Computed values

Within r2SCAN+rVV10, BaRhSi in P4/nmm is found to have an energy of formation of -0.84 eV per atom. Sr₄Rh₂CuZn in P6̄m2 was studied in r2SCAN+rVV10, where its energy of formation equals -0.26 eV per atom.